{"compound": "RbMo₂O₆", "space_group": "Cmmm", "method": "DFT (r2SCAN)", "net spin moment [Bohr magnetons per atom]": 0.0}
{"compound": "CdP₂H", "space_group": "C2/c", "method": "DFT (r2SCAN)", "net spin moment [Bohr magnetons per atom]": 0.0}
{"compound": "Hf12PN15", "space_group": "R3", "method": "r2SCANh", "net spin moment [Bohr magnetons per atom]": 0.0}
{"compound": "MgCuGe", "space_group": "P4/nmm", "method": "DFT (r2SCAN)", "net spin moment [Bohr magnetons per atom]": 0.0}
{"compound": "MgCdTe₂", "space_group": "I4̄2d", "method": "HSE06+D3", "net spin moment [Bohr magnetons per atom]": 0.0}
{"compound": "La8Bi7O28(AsO4)", "space_group": "P2", "method": "DFT (r2SCAN)", "net spin moment [Bohr magnetons per atom]": 0.0}
{"compound": "NaInB₂N₂", "space_group": "P6₃/mmc", "method": "DFT (r2SCAN)", "net spin moment [Bohr magnetons per atom]": 0.0}
{"compound": "Ca2Ag2Bi2Ge2(OH)2Se7", "space_group": "P21/m", "method": "r2SCAN+rVV10", "net spin moment [Bohr magnetons per atom]": 0.0}